Crystal; Space group; Case; Theory; Remark; Result
trigonal Hf2TaS2Se4; P3m1, trigonal; neutral selenium antisite on the sulfur site (next to 3 Ta), simulation box of 36 atoms; mBEEF; -; D(E) averaged from about 0.4 eV below to about 0.4 eV above E_F 0.261 states/eV per atom
triclinic NaCuZr2F11; P-1, triclinic; neutral fluorine vacancy defect (site 5 of 6), simulation box of 30 atoms; r²SCAN0; doubtful; calculated largest energy gap near the Fermi level 3.076 eV